Calculated properties

The band of the symmetric C-H stretch of CH2 bonded to C and N (the higher in wavenumber of 2 such; one mode per cell) at the reacting site after the step Hf(NEtMe)4 → Hf(NEtMe)3* + NEtMe* on adsorbate-free Si(100) with tilted dimers in a p(2×2) arrangement (cell area 1.2 nm²) was studied in r²SCAN+rVV10 (remark: not checked against measurements; this method's intensities are noisy on Si and Ge, and weak ones by twofold or more; the product may have lower forms), where its infrared intensity (per cell, field normal to the surface) equals 0.3 km/mol.

Within r²SCAN+rVV10, the band of the C-H stretch of CH3 bonded to N (one mode per cell) at the reacting site after the step O-H* + SiMe3(NMe2) → O-SiMe2(NMe2)* + CH4 on amorphous SiO2 slab bearing 4.1 OH per square nanometer of surface (cell area 1.5 nm²) (remark: not checked against measurements; one small patch, and a learned potential made the glass; noisy force constants; the product may have lower forms) is found to have an infrared intensity (per cell, field normal to the surface) of 1.4 km/mol.